Calculated properties

PbRh3Mo12 [No. 202] was studied in r2SCAN, where its density of states within about 0.4 eV of the Fermi level equals 0.905 states/eV per atom and its energy of mixing from Mo3Rh and Mo3Pb in the Pm-3n structure equals 1.505 meV/atom. A neutral Au vacancy in Sc3Au2CuZn3 [P31m] (27-atom cell) was studied in r²SCAN+SOC, where its density of states within about 0.4 eV of the Fermi level equals 0.614 states/eV per atom. Within SG4, a neutral oxygen-site vacancy (site 2 of 2) in MoRh2O6 [No. 136] (36-atom supercell) is found to have a density of states within about 0.4 eV of the Fermi level of 0.351 states/eV per atom. Within HSE06, Mn2Au3Al [P4mm] is found to have a density of states within about 0.4 eV of the Fermi level of 0.220 states/eV per atom, a spin polarisation near the Fermi level of 5.93 % and a largest spin moment on one atom of 4.449 μB. Within r²SCAN+rVV10, eta-carbide-type Cu3Ti3O is found to have a density of states within about 0.4 eV of the Fermi level of 0.857 states/eV per atom. Mo4Ti3HfN4 [No. 107] was studied in r2SCAN, where its density of states within about 0.4 eV of the Fermi level equals 0.499 states/eV per atom, its shear modulus (Hill average) equals 143.1 GPa, its Young's modulus (Hill average) equals 363.1 GPa, its energy of mixing from HfMoN and TiMoN in the P4/nmm structure equals 16.18 meV/atom, its Poisson's ratio (Hill average) equals 0.269 and its longitudinal speed of sound in a polycrystal equals 7.232 km/s. Bi3Zn4K [No. 166] was studied in HSE06, where its density of states within about 0.4 eV of the Fermi level equals 0.120 states/eV per atom. Within r²SCAN+rVV10, a sulfur dopant on a carbon site (site 1 of 2) in GaV4C3 [No. 194] (5.56% S-doped) is found to have a density of states within about 0.4 eV of the Fermi level of 0.454 states/eV per atom.